- Mn2IBr2F (space group P3m1): r2SCAN+U+rVV10 magnetic moment 0.00 μB per atom